First-principles data

m-HfO2, H at an interstitial site next to In replacing Hf, μ_tot(q = 0) = 0 μB, μ_tot(q = -1) = 1 μB by HSE06 (remark: one charge is never the lowest (negative U); such values missed their lab check) => relaxation energy (charge 0, from the geometry of charge -1) 1.01 eV, Huang Rhys factor (charge 0, from the geometry of charge -1) 25, effective phonon energy (charge 0, along the 0/-1 configuration coordinate) 33 meV, effective phonon energy (charge -1, along the 0/-1 configuration coordinate) 30 meV